We ran r2SCAN with semicore states on a Zn atom (bonded to 4 O at 1.94 to 2.06 Å) (the lower in coupling of 2 such) in amorphous gallium zinc oxide with an atomic Ga:Zn ratio of 1:5 (defect-free, quenched sample 3) (remark: such values missed their lab check; a learned potential made the glass) and found that its quadrupole coupling C_Q of ⁶⁷Zn is -20.8 MHz.
When a Zn atom (bonded to 4 O; 3.23 Å from the defect) at an O vacancy (charge 0; the missing O was bonded to 2 Ga and 1 Zn; nearest metals Ga at 1.4 Å, Zn at 1.8 Å, Ga at 2.0 Å, Zn at 3.1 Å and Zn at 3.2 Å) in amorphous gallium zinc oxide with an atomic Ga:Zn ratio of 1:1 is calculated with LAK on r2SCAN geometries (remark: such values missed their lab check; a learned potential made the glass), the quadrupole coupling C_Q of ⁶⁷Zn is -20.3 MHz.
When a Zn atom (bonded to 4 O; 3.68 Å from the defect) at an O vacancy (charge +2; the missing O was bonded to 2 Ga and 2 Zn; nearest metals Ga at 2.1 Å, Zn at 2.2 Å, Zn at 2.4 Å, Ga at 2.4 Å and Zn at 3.2 Å) in a-InGaZnO (In:Ga:Zn = 2:1:3) is calculated with LAK on r2SCAN geometries (remark: such values missed their lab check; a learned potential made the glass), the quadrupole coupling C_Q of ⁶⁷Zn is 16.5 MHz.
We ran LAK on r2SCAN geometries on a Zn atom (with a share of the trapped electrons; neighbours O at 1.95 and 1.95 Å; nearest metal In at 2.60 Å; 4.07 Å from the defect) at interstitial H (charge -1; as a hydroxyl; nearest metals Zn at 2.5 Å, Zn at 2.5 Å, Zn at 2.6 Å, Zn at 2.7 Å and In at 2.9 Å) in amorphous indium zinc oxide with an atomic In:Zn ratio of 1:5 (remark: such values missed their lab check; a learned potential made the glass; it may ionize in a larger cell; metals trap two of the electrons, and in HSE06 such forms are almost never as stable as charge +1; includes a lasting rearrangement of the glass) and found that its quadrupole coupling C_Q of ⁶⁷Zn is 39.9 MHz and its field-gradient asymmetry η is 0.42.
We ran LAK on r2SCAN geometries on a Zn atom (bonded to 4 O at 1.85 to 2.21 Å) in amorphous In-Zn oxide (In:Zn = 1:3) (defect-free, quenched sample 6) (remark: such values missed their lab check; a learned potential made the glass) and found that its quadrupole coupling C_Q of ⁶⁷Zn is -37.9 MHz.
When a Zn atom (bonded to 4 O; to 5 O without the defect; 2.49 Å from the defect) at interstitial H (charge +1; as a hydroxyl; nearest metals Zn at 2.3 Å, Zn at 2.5 Å, Zn at 2.5 Å, In at 2.6 Å and Zn at 2.7 Å) in amorphous indium zinc oxide with an atomic In:Zn ratio of 1:2 is calculated with LAK on r2SCAN geometries (remark: such values missed their lab check; a learned potential made the glass), the quadrupole coupling C_Q of ⁶⁷Zn is 23.0 MHz.
We ran r2SCAN with semicore states on a Zn atom (bonded to 4 O at 1.92 to 2.04 Å) in amorphous indium zinc oxide with an atomic In:Zn ratio of 2:1 (defect-free, quenched sample 7) (remark: such values missed their lab check; a learned potential made the glass) and found that its quadrupole coupling C_Q of ⁶⁷Zn is 18.1 MHz.
When a Zn atom (with a share of the trapped electrons; neighbours O at 1.94, 2.00 and 2.21 Å; nearest metal Zn at 2.48 Å; 2.31 Å from the defect) at interstitial H (charge -1; as a hydroxyl; nearest metals Zn at 2.3 Å, Zn at 2.4 Å, Zn at 2.6 Å, Zn at 2.7 Å and Ga at 3.0 Å) in amorphous gallium zinc oxide with an atomic Ga:Zn ratio of 1:2 is calculated with DFT-r2SCAN (remark: such values missed their lab check; a learned potential made the glass; metals trap two of the electrons, and in HSE06 such forms are almost never as stable as charge +1; includes a lasting rearrangement of the glass), the quadrupole coupling C_Q of ⁶⁷Zn is 23.6 MHz and the field-gradient asymmetry η is 0.51.